DFT results

r2SCAN run on Sr₂CuRh₃O₈ (strontium copper rhodium oxide) (Cm, #8) finished: 44 component of the elastic stiffness tensor in Voigt notation = 9.9 GPa, 55 component of the elastic stiffness tensor in Voigt notation = 10.9 GPa, 66 component of the elastic stiffness tensor in Voigt notation = 45.3 GPa, 15 component of the elastic stiffness tensor in Voigt notation = -15.4 GPa, 25 component of the elastic stiffness tensor in Voigt notation = -13.9 GPa, 35 component of the elastic stiffness tensor in Voigt notation = -23.0 GPa
r2SCAN run on Cu₂GaTe₂S (Cc, #9) finished: mean atoms-in-molecules (AIM) charge on Cu = 0.38 e, mean atoms-in-molecules (AIM) charge on Ga = 0.83 e, mean atoms-in-molecules (AIM) charge on Te = -0.37 e, mean atoms-in-molecules (AIM) charge on S = -0.84 e
r2SCAN run on SrMnPoO6 (P312) finished: absolute value of eQV_zz/h at the oxygen nucleus = 6.04 MHz, frequency of the uppermost O NQR line = 1.62 MHz
r2SCAN run on La₂MgAg₃ intermetallic (P-3m1, #164) finished: CIE L* = 80, a* value = 1, CIELAB b* = 11, chroma in the CIE L*a*b* colour space = 11
r2SCAN run on Y₂Pd₄InSn intermetallic (P-3m1, #164) finished: yttrium 4d density of states at the Fermi energy per eV per yttrium atom = 0.67, palladium 4d density of states at the Fermi energy per eV per palladium atom = 0.19, indium 5s density of states at the Fermi energy per eV per indium atom = 0.043, indium 5p density of states at the Fermi energy per eV per indium atom = 0.94, tin 5s density of states at the Fermi energy per eV per tin atom = 0.033, tin 5p density of states at the Fermi energy per eV per tin atom = 0.70
r2SCAN+rVV10 run on C₅H₁₀N₂O₈Zn (P-1, #2) finished: electron effective mass = 5.30 mₑ
r2SCAN+rVV10 shifted to the HSE06 gap run on C₂₀H₂₆FNO₂ (P1, #1) finished: refractive index at 589 nm nearly normal to the ac plane = 1.58, 589 nm refractive index along an indicatrix axis inclined at 37° to a = 1.70, principal index of refraction at λ = 589 nm with vibration direction 22° from c = 1.73
r2SCAN run on LiMg₂In₃ intermetallic (Cmmm, #65) finished: Drude plasma frequency = 7.81 eV, RMS Fermi velocity = 12.5 ×10⁵ m/s, resistivity–mean free path product (ρλ) = 10.7 ×10⁻¹⁶ Ω m², lowest free-carrier plasma energy = 7.25 eV, largest intraband plasma frequency = 8.35 eV, resistivity–mean free path product along the best axis = 9.62 ×10⁻¹⁶ Ω m²
r2SCAN run on Sc₅Co₂Rh intermetallic (I4/mcm, #140) finished: net magnetization = 0.00 μB/atom
r2SCAN run on YTiO₃F (C2/m, #12) finished: average QTAIM atomic volume of Y = 12.9 Å³, average QTAIM atomic volume of Ti = 7.0 Å³, average QTAIM atomic volume of O = 14.9 Å³, average QTAIM atomic volume of F = 16.6 Å³
r2SCAN run on BiGaSnO5 (C2/c) finished: occupation n_4p per Ga atom = 0.8, centre of gravity of the occupied Ga 4p states with respect to the top of the valence band = -3.53 eV, occupation n_5s per Sn atom = 0.6, centre of gravity of the occupied Sn 5s states with respect to the top of the valence band = -6.61 eV, occupation n_5p per Sn atom = 0.9, centre of gravity of the occupied Sn 5p states with respect to the top of the valence band = -4.04 eV
r2SCAN run on Zr2FeIr (Fm-3m) finished: unscreened intraband plasma energy = 4.10 eV, lowest-energy plasmon = 12.94 eV, solar absorptance at zero transmittance = 43 %, T_lum (film thickness 10 nm) = 22 %, average interband ε₂ between 800 and 2500 nm = 38
r2SCAN run on YCu₄In₆ intermetallic (I-42m, #121) finished: occupation n_4d per Y atom = 2.2, band center ε_4d − E_F of occupied Y states = -2.27 eV, occupation n_3d per Cu atom = 9.7, band center ε_3d − E_F of occupied Cu states = -3.86 eV, occupation n_5s per In atom = 1.2, band center ε_5s − E_F of occupied In states = -5.88 eV
r2SCAN+U run on NaIn₂VF₆ (sodium indium vanadium fluoride) (R-3m, #166) finished: average QTAIM atomic volume of Na = 7.8 Å³, average QTAIM atomic volume of In = 25.5 Å³, average QTAIM atomic volume of V = 7.6 Å³, average QTAIM atomic volume of F = 14.2 Å³
r2SCAN run on CoPdGe₂ (cobalt palladium germanide) (Pmc2₁, #26) finished: occupation n_3d per Co atom = 8.0, band center ε_3d − E_F of occupied Co states = -2.02 eV, occupation n_4d per Pd atom = 9.2, band center ε_4d − E_F of occupied Pd states = -3.93 eV, occupation n_4s per Ge atom = 1.5, band center ε_4s − E_F of occupied Ge states = -8.98 eV
r2SCAN run on Ca₄Ag₅Ge₃ (calcium silver germanide) (Cm, #8) finished: average QTAIM atomic volume of Ca = 14.3 Å³, average QTAIM atomic volume of Ag = 25.5 Å³, average QTAIM atomic volume of Ge = 25.8 Å³
r2SCAN run on Mg₄Au₂Ga₅ intermetallic (P2/m, #10) finished: interband imaginary permittivity ε″ at 3 eV = 10, interband imaginary permittivity ε″ at 5 eV = 2.9
r2SCAN+rVV10 run on C₂₄H₂₈Cl₄N₄O₄Pt (P-1, #2) finished: formation enthalpy = -0.18 eV per atom
HSE06 run on Cu₂TiS₄ (copper titanium sulfide) (Imma, #74) finished: calculated energy band gap = 0.00 eV
r2SCAN+U run on SrMnF5 (C2/c) finished: V/N = 14.3 Å3/atom
r2SCAN run on Pt₃CuAl intermetallic (Cmcm, #63) finished: interband imaginary permittivity ε″ at 3 eV = 12, interband imaginary permittivity ε″ at 5 eV = 6.0
r2SCAN shifted to the HSE06 gap run on Rb₂KIF₆ (P-1, #2) finished: refractive index in the long-wavelength limit = 1.53, high-frequency relative permittivity = 2.35, n(589 nm) = 1.55, zero-frequency electronic birefringence Δn(0) = 0.154, birefringence Δn at 589 nm = 0.167, constringence = 44
r2SCAN run on Hf₂Ti₄TaNb₂ intermetallic (P-1, #2) finished: V/N = 18.8 Å3/atom
r2SCAN run on Sc₄InSnC₂ (scandium indium tin carbide) (P-6m2, #187) finished: shortest Sc–C bond length = 2.28 Å, shortest Sc–Sn bond length = 3.17 Å, shortest Sc–In bond length = 3.22 Å